Calculated properties

| Compound | Symmetry | Case | Theory | Remark | Formation energy [eV] |
|---|---|---|---|---|---|
| Al2GaInN4 | Pm | neutral point defect Al_In, 32-atom supercell, elemental reference states | PET-OMat-S+D3(BJ) (machine-learned potential) | - | -3.25 |
| MoPAs | Cm | neutral point defect Mo_i, 36-atom supercell, elemental reference states | DFT (PBEsol) | - | 3.08 |
| GaInP2 | P3m1 | neutral point defect P_Ga (site 1 of 3), 36-atom supercell, elemental reference states | MACE-MPA-0+D3(BJ) (machine-learned potential) | - | 2.11 |
| Ti3HfCN3 | R3m | neutral Hf vacancy, under +4.5% of biaxial strain in the (0001) plane, 32-atom cell, from the pure elements | vdW-DF-cx | doubtful: it includes the strain energy of another functional's geometry | 3.88 |